harmonic transition-state theory on RPBE//rev-vdW-DF2 gives SiF3(ads) → SiF2(ads) + F(ads) on the Rh(100) surface a log10 kf(200 °C) in s⁻¹ of -1.1, a log10 kf(300 °C) in s⁻¹ of 1.3, a log10 kf(400 °C) in s⁻¹ of 3.0 and a log10 of the reverse reaction rate per site in s⁻¹ at unit coverages and 300 °C of 8.3. optB88-vdW//rev-vdW-DF2 gives MoCp2Cl2 adsorbed on Mo(110) precovered with 6.8 Cl per nm² (1.75 nm² cell) (remark: the same calculation in rev-vdW-DF2 missed its lab check on clean surfaces; an adsorbed state may be short-lived; it may split as it lands; it binds differently on the clean surface) an adsorption energy difference from the bare surface (positive if weaker) of 1.45 eV. r²SCAN+rVV10 predicts that the band of the less bonded N-H stretch of hydrogen-bonded NH2 bonded to Hf and Si (one mode per cell) at the reacting site before the step N-HfCl3* + N2H4 → N-HfCl2(NHNH2)* + HCl (earlier: HfCl4 binds at N-H and loses Cl as HCl) on β-Si3N4(0001) with 6.0 NH2/nm² and 6.0 NH/nm² (1.5 nm² per periodic cell) has an average interatomic distance in the bonds that stretch of 1.017 Å, a bond-parallel Cartesian force constant k∥ between the two bonded atoms of 39.4 eV/Å² and a dHB(H···Cl) of 2.51 Å. transition-state theory on r²SCAN+rVV10 predicts that an adsorbed Ti monomer on compressively strained Cu(110) (3%, biaxial) (remark: not checked against measurements; the adatom is metastable, as it's lower once it enters or rearranges the surface; the prefactor is assumed, and may be tenfold off) has an atomic exchange rate per path, adatom with surface atom, at 25 °C of 1.7e+09 s⁻¹, an atomic exchange rate per path, adatom with surface atom, at 100 °C of 7.3e+09 s⁻¹, an atomic exchange rate per path, adatom with surface atom, at 250 °C of 4e+10 s⁻¹ and an atomic exchange rate per path, adatom with surface atom, at 400 °C of 1e+11 s⁻¹. r²SCAN+rVV10 gives a neutral Zn atom on In's site in clean In-adatom InN(0001)-(2×2) surface (in-plane supercell area 1.30 nm²) (remark: the polar slab has an unscreened field; the reference's carrier lies at the surface, so it depends on that one's depth) a Bader charge of the Zn atom (in an adatom's place) of -0.08 e, a Bader charge of the Zn atom (in the top atomic layer (a threefold site)) of 1.07 e, a third-layer Zn Bader charge of 1.10 e and a zinc Bader charge, fifth atomic layer of 1.12 e. HSE06 gives the magnesium-titanium pair (Mg_Hf–Ti_Hf) in baddeleyite-type hafnia (charge -1, spin 1/2, about C1 symmetry, nucleus: O with 3 Hf at 2.03 to 2.16 Å, 2.9 Å from the atom with the most spin) (remark: this charge is never the stable one) a p-orbital spin population in the atom's PAW sphere of 0.023 electrons. rev-vdW-DF2 gives inward diffusion of O at the Al/Ru-terminated RuAl(110) surface (the most weakly bound atom of an adsorbed layer of 5.3 O atoms/nm² (4 per cell), with the others left on the surface, from its most stable site up to 2.15 Å deep to that 2.15 to 4.3 Å deep) (remark: not checked against measurements) an overall classical barrier height (ZPE excluded) of 1.73 eV, a ZPE(TS) − ZPE(IS) of -0.01 eV and a ν0(300 °C) of 4.9e+12 s⁻¹. HSE06-D3(BJ)//r²SCAN+rVV10 predicts that the reaction Si2Cl6(g) → Si2Cl5* + Cl* (dissociative adsorption) at two bonded surface atoms (bare Ge and bare Ge) on otherwise hydrogen-covered germanium (110) surface (in-plane supercell area 1.36 nm²) (remark: not checked against measurements) has an E_ads before reaction (negative = bound) of -0.66 eV and an energy of reaction, from isolated reactants to product of -1.79 eV. RPBE//rev-vdW-DF2 predicts that SiHCl3 adsorbed on Si-terminated tetragonal WSi2(112) precovered with 12.9 O per nm² (1.24 nm² cell) (remark: the same calculation in rev-vdW-DF2 missed its lab check on clean surfaces; the surface itself rearranges; may include a further rebuilding of the surface) has an adsorption energy ΔE_ads (exothermic negative) of 0.26 eV and an adsorption energy difference from the bare surface (positive if weaker) of 0.04 eV. LAK on r²SCAN geometries gives a Zn atom (bonded to 4 O; 3.97 Å from the defect) at an O vacancy (charge 0; the missing O was bonded to 1 Ga and 2 Zn; nearest metals Zn at 1.3 Å, Ga at 1.6 Å, Zn at 1.7 Å, Zn at 3.4 Å and Ga at 3.5 Å) in gallium zinc oxide (amorphous, 1 Ga per 2 Zn) (remark: such values missed their lab check; a learned potential made the glass) a ⁶⁷Zn NMR quadrupolar coupling parameter C_Q of 15.1 MHz. r²SCAN molecular dynamics predicts that one impact of a neutral 35 eV Ar atom on clean Si(100)-p(2×2) (buckled dimers) + 10.2 Cl/nm² (perpendicular incidence, target point 0.1 Å from the highest Si, line 1.85 Å from Cl lying 1.0 Å above the top and 0.10 Å from Si lying at the top, substrate at 0 K, depth zero at the host's highest atom and negative above it) (remark: one trajectory, not a mean) has a slab KE at t = 1 fs of 0.00 eV, a slab KE at t = 6 fs of 0.00 eV, a slab KE at t = 11 fs of 0.01 eV, a slab KE at t = 16.2 fs of 0.14 eV, a slab KE at t = 22 fs of 1.72 eV and a slab KE at t = 26.4 fs of 8.98 eV. PBEsol on r²SCAN geometries gives palladium-site niobium (Nb_Pd) in palladium silicide in P-62m (most stable of the symmetry-inequivalent sites) (remark: not checked against measurements) a Nb impurity formation energy, referenced to bulk Nb and bulk Pd of 0.98 eV. r²SCAN+rVV10 gives the band of the antisymmetric C-H stretch of CH3 bonded to O (6 modes per cell) at the reacting site before the step O-H* + O-Hf(OMe)3* → (O)2Hf(OMe)2* + MeOH (earlier: Hf(OMe)4 monomer binds at O-H and loses OMe as MeOH) on amorphous SiO2 surface carrying 4.1 × 10¹⁴ OH/cm² (1.5 nm² per periodic cell) (remark: not checked against measurements; one small patch, and a learned potential made the glass) an IR band intensity per simulation cell (electric field along the surface normal) of 28 km/mol. RPBE ΔSCF on r²SCAN+rVV10 geometries gives a C atom (in C9H24NO3Si, which has no bond to the surface; bonded to 3 H and C; one of 3 alike) of reacted (3-aminopropyl)triethoxysilane (turned into C9H24NO3Si (with H from the slab, with no bond to the surface)) on Ru(0001) slab with H adatoms in threefold fcc sites at full monolayer coverage (at a coverage of 0.63/nm²) (remark: not checked against measurements; other products may be lower; the hole is probably overscreened in this small cell) a core-level C 1s binding-energy shift (relative to C bonded to 3 H and C in gaseous APTES, after adding the adsorbate-free surface's work function) of -0.07 eV. r2SCAN gives a Ga atom (bonded to 4 O at 1.81 to 1.85 Å) in gallium zinc oxide (amorphous, 2 Ga per 1 Zn) (pristine, quenched model 3) (remark: such values missed their lab check; a learned potential made the glass; the sign means little, as η is near 1) a C_Q(⁷¹Ga) of 5.6 MHz and a ηQ of 0.93. binary-encounter-Bethe (BEB) theory on G0W0 levels//ωB97X-D3(BJ) gives gaseous GaMe(NH3) (name: ammine(methyl)gallium) (remark: not checked against measurements) an electron energy at the ionization cross section maximum of 68 eV. r²SCAN+rVV10//rev-vdW-DF2 predicts that atomic H adsorbed on Al-terminated Al3Ta(110) precovered with 21.5 H per nm² (slab cell with a surface area of 1.4 nm²) (remark: the same calculation in rev-vdW-DF2 missed its lab check on clean surfaces; the layer rearranges into a higher form than its reference, and a lower one may exist; the layer is metastable) has an E_form (ref. H2(g)) of 0.27 eV and an adsorption energy difference from the bare surface (positive if weaker) of 0.22 eV. ωB97M-V/SMD//B3LYP-D4 gives the reaction in which H2SO5 oxidises the Ge–Ge bond of the germanium model fragment Ge(GeH3)3-GeH3 in an aqueous medium (extra explicit H2O: 3, etchant: 1 M and preassociated, oxidation: single-step) (remark: this method missed its lab check; probably too high, as this functional overestimates saddles with a long O-O bond) an electronic energy of the transition state relative to the separated reactants (2 Ge-O bonds form, Ge-Ge breaks, O-O breaks and 2 H transfers) of 94.2 kJ/mol. r2SCAN gives polar o-phase (Pca21) ZrO2 containing uncompensated O vacancies at a site concentration of 1.56% (sharing the in-plane lattice of the polar phase's (111) film at +2% biaxial strain, in the orientation where its own energy is lowest, Zr32O63 computational cell) (remark: not checked against measurements) an energy above the polar Pca2_1 film of 0.0 meV per formula unit. r²SCAN with HSE06 band edges predicts that platinum in an interstitial position (Pt_i) in β-molybdenum disilicide (at the chemical-potential limit giving the lowest formation energy, Δμ(Pt) = -1.04 eV (elemental reference)) (remark: an unsure finite-size correction; a lower state may be missing; the defect may not keep this charge in a larger cell; not checked against measurements) has an E_form at the VBM (q = -3) of 6.97 eV and an E_form at the VBM (q = -4) of 7.95 eV. r²SCAN+rVV10 predicts that the band of the bend of SiH bonded to three C (8 modes per cell) at the reacting site after the step Si-H* + Hf(NMe2)4 → Si-Hf(NMe2)3* + HNMe2 on 4H-SiC(0001) slab with one H adsorbed on every first-layer Si atom (1.0 nm² per periodic cell) (remark: the product may have lower forms; less sure, as it couples to atoms that were held) has a lowest harmonic normal-mode frequency within the band of 770 1/cm and a max. harmonic freq. in the band of 802 1/cm. ωB97M-V/SMD//B3LYP-D4 gives the aqueous Ge(OH)-OGeOH + HF reaction (Ge–O cleavage, GeO cluster model) (extra explicit waters: 3, etchant: 1 M, mechanism: associative) (remark: this method missed its lab check) a product-complex free energy at 25 °C, referenced to the free reactants of -24.9 kJ mol⁻¹. RPBE on rescaled r²SCAN geometries predicts that sulfur in an interstitial position (S_i) in trimolybdenum silicide in Pm-3n (energetically most favorable site, gaseous S2 as the S reservoir) (remark: not checked against measurements) has an energy of solution ΔE_sol (ZPE not included) of 4.94 eV and a solution energy E_sol with r²SCAN ZPE of 5.00 eV. r2SCAN predicts that the recoil ejection of ZnCl2 from the surface of reconstructed amorphous InGaZnO4 with OH, plus 6.9 HCl per nm² (ZnCl2 recoiling as a unit along the outward normal, bound to the surface by 2 Zn–Cl bonds, its Zn initially 2.13 Å below the uppermost atom, 1.16 nm² supercell at 0 K) (remark: a learned potential made the glass; on a coarse k-mesh that may miss the band edges) has a calculated slab Eg before the momentum kick of 2.14 eV.